Calculated properties

- Ca7Ga3N2 (Cmmm), (100) surface: DFT (PBEsol) surface formation energy 0.70 J m⁻²
- Na2Zn2S3 (P21/c): r2SCAN+rVV10 cell volume per atom 21.0 Å³ per atom
- Mg7Zn16BeS24 (Pm, monoclinic): r2SCANh formation energy from the elements -1.21 eV/atom
- Ge2Se (Cmcm): r2SCAN+D4 shear modulus 24 GPa, Young modulus 58 GPa
- silver subfluoride (Ag2F) (P-3m1, trigonal), (0001) surface: r2SCAN+rVV10 vacuum work function 6.75 eV
- CsLa2CuSe4 (Cmcm): r2SCAN+rVV10 calculated bandgap 1.18 eV
- ordered Hf1.5Zr0.5N (Amm2, orthorhombic): DFT (r2SCAN) magnetic moment 0.00 μB/atom
- delta-NiIn (Pm-3m), (211) surface, no spin: DFT (r2SCAN) vacuum work function 4.48 eV